Simulation summary

alpha-cristobalite SiO2, (001) facet, thickness t = 8.5 Å by PBE → VBM depth below vacuum 7.9 eV [expt.: SiO2 (amorphous): ionisation energy = 9.4 eV]
Al2 Ga2 P1 Sb3 in #160, neutral antisite P on the Ga sublattice (PGa) (next to 3 P and 1 Sb), supercell of 32 atoms by LDA → D(E) averaged from about 0.4 eV below to about 0.4 eV above EF 0.082 states/eV per atom
Ni1 Si1 in #59, (001) facet, thickness t = 18.7 Å by PBE → work function Φ 4.6 eV [expt.: Ni1 Si1 (Pnma): work function = 4.82 eV]
Se7 Te1 W4 in #156, neutral W vacancy (VW) (site 3 of 4), 36-atom supercell, referenced to the pure elements by rev-vdW-DF2 → formation energy 4.7 eV
Al2 O3 in #60, (010) facet, thickness t = 9.6 Å by HSE06 → VBM depth below vacuum 7.6 eV
C1 Ge1 Si2 in #160, (11-20) facet, thickness t = 8.4 Å by r²SCAN (remark: doubtful: it includes the strain energy of another functional's geometry) → surface formation energy 0.6 J m-2
C4 Pd1 Pt1 Rb4 in #12, (010) facet, thickness t = 8.0 Å by PBEsol → computed minimum direct band gap 0.768 eV
Ge2 N4 Si1 in #74, Al substitutional on Ge (AlGe) (6-fold site), substitution level 1/8 by PBEsol → a 5.709 angstrom, length of lattice vector b 5.660 angstrom, unit cell dimension c 8.080 angstrom, mean dopant–neighbour distance over the 6 closest atoms 1.973 angstrom, atomic volume change ΔΩ/Ω0 -0.428 %
Ti1 W4 in #12, (100) facet, thickness t = 19.2 Å by PBEsol → ⟨dNN⟩ 2.647 angstrom, extent of the slab's atomic coordinates along the surface normal 17.57 angstrom, minimum atomic pair distance r_min 2.515 angstrom
TaSiC2, (11-20) film, about 10 Å thick (on the ordered crystal's own axes), with Hf for the outermost Ta by PBEsol → computed Eg 0.0 eV
WMoS2Te2 in Pmn21, neutral Te-on-W antisite, 24-atom cell, from the pure elements by PBE+D3(BJ) → formation energy 3.5 eV
As1 Au1 Bi1 Cl1 in #160 by vdW-DF-C09 → D(E) averaged from about 0.2 eV below to about 0.2 eV above EF 0.662 states/eV per atom, avg. Fermi velocity vF 4.496 10⁵ m/s
Se2 Sn1 Zn1 in #160, nanosheet, 2-layer stack by PBE+D3(BJ) → computed Eg 0.6 eV
Nb1 S2 Se2 W1, neutral W vacancy (VW) in a sheet, supercell of 36 atoms by PBEsol → D(E) averaged from about 0.4 eV below to about 0.4 eV above EF 0.520 states/eV per atom
body-centered cubic Mo, substitutional Re (ReMo), 12.5% Re doping by PBE → a 3.155 angstrom, mean dopant–neighbour distance over the 8 closest atoms 2.733 angstrom, atomic volume change ΔΩ/Ω0 -0.692 %
Pt1 Sn1 Te4 in #10, neutral C interstitial (C_{i}), supercell of 24 atoms by TPSS → D(E) averaged from about 0.4 eV below to about 0.4 eV above EF 0.414 states/eV per atom
In2 Te3 in #166, nanosheet, 2-layer stack by r2SCAN+rVV10 → D(E) averaged from about 0.2 eV below to about 0.2 eV above EF 0.275 states/eV per atom
Mo4 S3 Se5 in #8, nanosheet, 2-layer stack by r2SCAN+D3(BJ) → average electron effective mass 0.52 m₀
O3 Ti1 V1 in #148, Mn substitutional on vanadium (Mn_{V}), substitution level 1/8 by PBE → net spin magnetisation per cell 2 Bohr magnetons, largest single-site spin moment (m_max) 4.116 Bohr magnetons
zinc-blende CdTe by PBE (remark: doubtful: it includes the strain energy of another functional's geometry) → formation energy per atom -0.4 eV/atom [expt.: formation enthalpy = -24 kcal/mol (300 K)]
O1 Rb1 Tl1 in #129, (100) facet, thickness t = 12.7 Å by LAK → VBM depth below vacuum 3.7 eV
Ba2Ag2CS in P-6m2, neutral Ba vacancy, 24-atom cell, from the pure elements by PBE+D3 (remark: doubtful: it includes the strain energy of another functional's geometry) → formation energy 1.6 eV
Ba1 Te1, (110) thin film, thickness t ≈ 10 Å by r2SCAN+rVV10 → VBM depth below vacuum 4.2 eV
Al1 In5 N6 in #156, neutral Al interstitial (Al_{i}), supercell of 36 atoms by PBE+D3(BJ) → computed widest band gap in the vicinity of the Fermi level 0.439 eV, computed energy gap between occupied and unoccupied states 0.000 eV
CdHgZn2S4 in Pm by PBEsol+D3 → hole eff. mass (directional harmonic avg.) 0.261 m₀
Mo1 Na2 O6 Ti1 in #146, Al substitutional on Ti (AlTi), substitution level 1/4 by PBEsol → a 5.365 angstrom, unit cell dimension c 13.22 angstrom, mean dopant–neighbour distance over the 3 closest atoms 1.900 angstrom, atomic volume change ΔΩ/Ω0 -1.904 %
Al4 Cd1 O8 Zn1 in #12 by MACE-MPA-0 (machine-learned potential) → formation energy per atom -2.5 eV/atom
As1 Ga2 P2 Sb1 in #44, (100) facet, thickness t = 5.9 Å by PBEsol (remark: doubtful: it includes the strain energy of another functional's geometry) → surface formation energy 0.8 J m-2
Bi2 Sb2 Se3 Te3 in #1 by RPBE+D3 → computed widest band gap in the vicinity of the Fermi level 0.238 eV, computed energy gap between occupied and unoccupied states 0.238 eV
As1 Ga1 Hf1 Ni2 in #107 by PBE → formation energy per atom -0.5 eV/atom
Al2 Ga1 P3 in #21, neutral Al vacancy (VAl) (site 3 of 3), 24-atom supercell, referenced to the pure elements by PBE (remark: doubtful: it includes the strain energy of another functional's geometry) → formation energy 4.6 eV
C1 In2 S1 in #156, (11-20) facet, thickness t = 3.8 Å by rSCAN → VBM depth below vacuum 5.3 eV